formula  space group  case  functional  remark  result  experimental value
Sn6GeC5  P3m1  -  optB88-vdW  doubtful: it includes the strain energy of another functional's geometry  formation enthalpy 0.91 eV per atom  -
Ti4Co8Sn3Si  R-3m  -  r²SCAN  -  theoretical band-gap energy 0.00 eV  -
AlBMnO$_6$Sn  #146  using the HgAlBSnO$_6$ cell parameters  GGA-PBEsol  doubtful: a control may not isolate what it is meant to, or may not be quite as described  electron band mass 0.36 m_0  -
ordered FeTe$_{0.5}$Se$_{0.5}$S  #6  -  HSE  doubtful  theoretical band-gap energy 0.34 eV  -
CF-type Al$_2$CaO$_4$  -  +1.5% biaxial strain parallel to (001)  GGA-PBEsol  -  theoretical E$_g$^dir 4.944 eV  -
As$_3$BIn$_4$Sb$_2$  #160  +1.5% biaxial strain parallel to (11$\bar{2}$0), zero out-of-plane strain  r²SCAN  -  average distance from each atom to its closest neighbor 2.572 Å; minimum first-shell coordination distance d$_{min}$ of Sb 2.303 Å; maximum first-shell bond length around antimony 2.888 Å  -
HInO$_3$Te  #2  -  r²SCAN  -  theoretical band-gap energy 2.25 eV  -
CdSSe$_5$Zn$_5$  #156  -2.4% axial strain along [11$\bar{2}$0] at fixed cross-section  HSE  -  theoretical band-gap energy 2.29 eV  -
Hg$_3$Te$_7$Zn$_4$  #160  R3m chemical order, 43% hetero-pairs  r²SCAN  -  cell volume per atom 31.5 Å³ per atom  -
Cl$_4$Li$_2$Mn  #121  +0.8% biaxial strain parallel to (001)  HSE  -  largest atomic spin magnetic moment 4.292 μB  -
Te$_2$W  #194  -  DFT-LDA  doubtful: it includes the strain energy of another functional's geometry  formation enthalpy 0.02 eV per atom  Te2W (Pmn21): formation enthalpy -38 kJ/mol (single crystal, 298.15 K, fluorine combustion calorimetry)
AuIn$_3$Ti$_4$  #123  -  r2SCAN+SOC  -  cell volume per atom 18.3 Å³ per atom  -